HT-TbTiGe by r2SCAN meta-GGA → nearest neighbours (Ti–Ge) 2.77 Å, nearest neighbours (Tb–Ge) 2.98 Å
BaPdBi (No. 187) by r2SCAN+rVV10 → nearest neighbours (Pd–Bi) 2.72 Å, nearest neighbours (Ba–Pd) 3.65 Å
MnRhIr4 (No. 12) by r2SCAN meta-GGA → nearest neighbours (Ir–Ir) 2.68 Å, nearest neighbours (Mn–Ir) 2.69 Å, nearest neighbours (Rh–Ir) 2.70 Å
C11H12CuMoN2O9P2 (No. 2) by r2SCAN+rVV10 → nearest neighbours (H–O) 0.98 Å, nearest neighbours (H–C) 1.08 Å, nearest neighbours (N–C) 1.33 Å, nearest neighbours (P–O) 1.49 Å, nearest neighbours (Mo–O) 1.69 Å, nearest neighbours (Cu–O) 1.93 Å
Na2BiInSe4 (P2/m) by r2SCAN+rVV10 → nearest neighbours (In–Se) 2.80 Å, nearest neighbours (Bi–Se) 2.92 Å, nearest neighbours (Na–Se) 2.95 Å
Ce2PrTbN4 (P2/m) by r2SCAN meta-GGA → nearest neighbours (Ce–N) 2.48 Å, nearest neighbours (Tb–N) 2.52 Å, nearest neighbours (Pr–N) 2.59 Å
PbEuI4 (No. 12) by r2SCAN+rVV10 → nearest neighbours (Eu–I) 3.23 Å, nearest neighbours (Pb–I) 3.23 Å
La4Pd12Si (No. 229) by r2SCAN meta-GGA → nearest neighbours (Pd–Si) 2.41 Å, nearest neighbours (Pd–Pd) 2.85 Å, nearest neighbours (La–Pd) 3.03 Å